* Sr6RhPt (P-31c): r2SCAN ΔHf -0.38 eV/atom
* MgCdSnF6 (P312): r2SCAN average Mg Bader charge 1.79 e, average Cd Bader charge 1.49 e, average Sn Bader charge 1.71 e, average F Bader charge -0.83 e